crystal  symmetry  system  functional  remark  result
ZrTeS4  No. 12  atomically thin sheet, 5-layer stack  DFT-LDA  -  ionization energy 6.08 eV
ZnGa2S2Te2  P1  -  PET-OMat-S (machine-learned potential)  -  volume 26.6 Å³/atom
CdZn2Te3  C2221  -  r2SCAN meta-GGA  -  lattice constant a 6.279 Å; lattice constant b 18.72 Å; lattice constant c 6.258 Å
La2RhAs2  No. 194  Co_Rh defect, substituted fraction x = 1/6  HSEsol  -  density of states within about 0.4 eV of the Fermi level 0.293 states/eV per atom; spin polarisation near the Fermi level -0.95 %; net spin moment of the cell 2.331 μB; largest spin moment on one atom 1.995 μB
beta-tungsten monoboride  -  (100) slab, 9.5 Å slab  HSE06 hybrid DFT  doubtful: it includes the strain energy of another functional's geometry  surface energy 4.02 J/m2
Na4OI2  No. 139  (100) slab, 4.6 Å slab  r2SCAN meta-GGA  -  surface energy 0.29 J/m2
WAu5Pd2  No. 69  -  TM  -  density of states within about 0.4 eV of the Fermi level 0.666 states/eV per atom
FeSn2 (iron distannide)  No. 140  Nb_Fe defect, substituted fraction x = 1/8  r2SCAN meta-GGA  not the ground state  lattice constant a 6.688 Å; lattice constant c 5.324 Å; mean distance from the doped site to its 10 nearest neighbours 2.868 Å; change in volume per atom 2.702 %
HfZr5C2P2  Amm2  -  PET-OMAD-S (machine-learned potential)  -  bulk modulus 157 GPa
ZrTi2V2N5  R-3m  F substituting for N (next to 6 V), 1 in 20  DFT (PBEsol)  -  substitution energy -1.51 eV
Ti4CuAl3  No. 160  (11-20) slab, 4.3 Å slab  HSE03  doubtful: it includes the strain energy of another functional's geometry  surface energy 1.68 J/m2
Cu3AgHg2Sn2Te8  C2  -  PET-MAD-S 1.6 (machine-learned potential)  -  shear modulus (Hill average) 16.34 GPa; Young's modulus (Hill average) 43.78 GPa; highest zone-centre vibration of the computed cell 182.4 cm⁻¹; energy of mixing from Cu2HgSnTe4 and Ag2HgSnTe4 in the I-42m structure 1.698 meV/atom; Poisson's ratio (Hill average) 0.340; longitudinal speed of sound in a polycrystal 3.222 km/s